First-principles data

At the RPBE//rev-vdW-DF2 level, SiCl2N(CH3)2 adsorbed on Si-terminated Mo5Si3(110) (remark: the same calculation in rev-vdW-DF2 missed its lab check) shows a ΔE_form against gas-phase CH4, NH3, SiH4, HCl and H2 of 0.52 eV.
At the RPBE//rev-vdW-DF2 level, CF2 adsorbed on Pt(111) (remark: the same calculation in rev-vdW-DF2 missed its lab check) shows a formation energy relative to HF(g), CH4(g) and H2(g) of 2.65 eV.
According to r2SCAN, fluorine substituting for oxygen in amorphous gallium zinc oxide with Ga:Zn = 2:1 (O site, d(O–Ga) = 1.83, 1.84 Å and d(O–Zn) = 2.02 Å in the pristine structure, EF = E_CBM, chemical potentials from ½F2 and ½O2) (remark: a learned potential made the glass; not checked against measurements; one site in one model) has an E^f (q = +1) of -0.43 eV and an E^f (q = -1) of 1.05 eV.
According to RPBE//rev-vdW-DF2, F-precovered Rh(111) (11.9 F per nm²) with adsorbed CH2 (in-plane cell area 1.01 nm²) (remark: the same calculation in rev-vdW-DF2 missed its lab check on clean surfaces) has an E_f (vs. CH4(g), H2(g)) of 1.71 eV and a change in adsorption energy relative to the clean surface (positive = weaker binding) of 0.52 eV.
According to optB88-vdW//rev-vdW-DF2, SiCH3 adsorbed on Al/Cu-terminated θ-CuAl2(101) (remark: the same calculation in rev-vdW-DF2 missed its lab check) has a formation energy relative to CH4(g), SiH4(g) and H2(g) of 0.29 eV.
According to rev-vdW-DF2, CH3N adsorbed on Al/Cu-terminated η2-CuAl(001) (axes b < c < a) (remark: this method missed its lab check) has a formation energy relative to CH4(g), NH3(g) and H2(g) of 0.57 eV.
According to r2SCAN, Zn_Hf defect near the interface between amorphous HfO2 and the amorphous InGa3Zn2O8 beneath it (2.5 Å inside a-HfO2 from interface #2, 6 oxygen neighbours, Fermi level at the amorphous InGa3Zn2O8 VBM, relative to bulk hcp Zn and hcp Hf) (remark: one site in one model; includes a wider rearrangement of the stack; not checked against measurements) has a defect formation energy E_f for q = +3 of 7.57 eV, a defect formation energy E_f for q = +2 of 7.73 eV and a defect formation energy E_f for q = +1 of 8.40 eV.
According to r2SCAN+rVV10, interstitial hydrogen close to the interface of a-HfO2 on 1L WSe2 (5.3 Å into the amorphous HfO2 from interface 1, bonded to 1 O at charge +1, bonded to 3 Hf at charge -1, Fermi level at the VBM of monolayer WSe2, against H2 molecules) (remark: one site in one model; not checked against measurements) has a defect formation energy E_f for q = 0 of 2.42 eV and a defect formation energy E_f for q = -1 of 2.16 eV.
According to HSE06 (relaxed in HSE06), F interstitial in amorphous In-Ga-Zn-O (In:Ga:Zn = 4:1:1) (site where it relaxes to a fluoride ion in the -1 charge state, d(F–In) = 2.08, 2.16, 2.27 Å, EF = EC, μ_F = ½E(F2)) (remark: a learned potential made the glass; not checked against measurements; one site in one model) has an E^f (q = -1) of -2.86 eV.
According to r2SCAN+rVV10//rev-vdW-DF2, MeCp-precovered Ru(0001) (1.9 ligands/nm²) with adsorbed CH2 (in-plane cell area 1.59 nm²) (remark: the same calculation in rev-vdW-DF2 missed its lab check on clean surfaces) has an E_f (vs. CH4(g), H2(g)) of 0.49 eV.
At the HSE06+D3(BJ) level, V_Mo near the a-HfO2/1L-MoS2 interface (3.0 Å into the monolayer MoS2 from interface 1, at a site bonded to 6 S, Fermi level at the VBM of monolayer MoS2, against bcc Mo) (remark: one site in one model; the carrier is trapped on other atoms nearby; a hybrid's energy for a metal is a doubtful reference; not checked against measurements) shows a defect formation energy E_f for q = -1 of 8.85 eV.
According to HISS, a Si vacancy near the interface of Si3N4 on Si(001) (3.8 Å into the Si from interface 1, at a site bonded to 4 Si, Fermi level at the VBM of Si, against Si) (remark: one site in one model; includes a wider rearrangement of the stack; not checked against measurements) has a defect formation energy E_f for q = +2 of 2.83 eV.